Al3CoRh2Ti3 (space group P-62m, #189) / optB88-vdW / E_form -0.71 eV/atom
TiZr2N (space group P6_3/mmc, #194) / DFT-HSE06 / electronic DOS in a window of about ±0.2 eV centered on the Fermi energy 0.437 states/eV per atom
TiTa3Nb4Si4 (space group C2/m, #12) / PET-OMat-S (machine-learned potential) (remark: doubtful: the cell and its end members may not have kept one structure) / excess enthalpy over a mechanical mixture of I4/mmm NbTiSi and I4/mmm NbTaSi -8.731 meV/atom
BaHSCl (space group P6_3mc, #186) / PET-OMat-S (machine-learned potential) / atomic volume 28.0 A^3/atom
SnCu5 (space group R32, #155) / HSEsol / atomic volume 13.1 A^3/atom
Ga2BP3 (space group Imm2, #44) / DFT-PBEsol / E_form -0.29 eV/atom
InZnAuBa (space group R3m, #160) / r2SCAN+rVV10 / electronic DOS in a window of about ±0.2 eV centered on the Fermi energy 0.742 states/eV per atom / mean Fermi speed 3.962 10⁵ m/s
Rh2LaSi2N (space group I4/mmm, #139), ε_biax = +4.5% in the (100) plane, all other strains zero / DFT-PBEsol / softest optical mode frequency at q = 0 (negative if unstable) 76.62 cm^-1
GeTl2Se2O8 (space group R-3m, #166) / HSE06+BSE / Eb^exc of the direct-exciton ground state 0.677 eV / energy of the first bright exciton 4.105 eV / RI at 589 nm (incl. excitons) 2.245
Zn2CdSeTe2 (space group P2, #3) / DFT-PBEsol (remark: without LO-TO splitting) / highest phonon wavenumber at q = 0 (without LO–TO splitting) 203 cm^-1
AsSeCl (space group C2/m, #12) / PET-MAD-S 1.6+D3(BJ) (machine-learned potential) / incompressibility 21 GPa
GaIrV (space group I4mm, #107) / MACE-MPA-0 (machine-learned potential) (remark: without LO-TO splitting) / highest phonon wavenumber at q = 0 (without LO–TO splitting) 245 cm^-1
Hf2AuC (space group R3m), on the lattice of Nb2AuC / optPBE-vdW / calculated band gap 0.00 eV
TiAg2In (space group F-43m) / DFT (LDA) / atomic volume 16.9 A^3/atom
ordered AlAs0.5Sb0.5 (space group P-4m2, #115), (001)-plane biaxial strain: +2.4% / vdW-DF-cx / calculated band gap 0.57 eV
Mg6S3OSe2 (space group P1) / SevenNet-l3i5 (machine-learned potential) / incompressibility 55 GPa